Computed values

TaNbMo2 (F-43m) / HSEsol+SOC / electronic density of states near the Fermi level (within about 0.2 eV) 0.649 states/eV per atom / mean carrier speed at the Fermi energy 7.030 10⁵ m/s